First-principles data

Within GGA-PBEsol, Hf2ZrNi4Si4 in Immm (+2% uniaxial strain along [001], other dimensions held) is found to have a computed band gap of 0.00 eV.